Al4 Cu1 Ti2 (No. 166)
functional: DFT (LDA)
calculated band gap: 0.00 eV

C22H15I2O6P (No. 1)
functional: rVV10
calculated band gap: 2.58 eV

AuS2TaO7 (Cmcm), on the lattice of AgS2TaO7
functional: GW (G0W0 from PBE)
calculated band gap: 3.16 eV

ordered Sn0.5Si2.5N4 (No. 6), +4.5% shear strain between [010] and [001]
functional: DD-RSH-CAM
remark: doubtful: differences from other cells or methods may come from unequal k-meshes, smearings or other settings
calculated band gap: 5.47 eV

Ga1 La1 N2 (No. 152), -1.2% uniaxial strain along [0001]
functional: PBEsol+D3
calculated band gap: 2.67 eV

Mn1 Rh5 (No. 164)
functional: optPBE-vdW
calculated band gap: 0.00 eV

As1 C1 Hf2 (No. 194), -1% biaxial strain in the (0001) plane
functional: PBEsol+SOC
calculated band gap: 0.00 eV

Se1 Ti1 (No. 194)
functional: DFT-HSE06
calculated band gap: 0.00 eV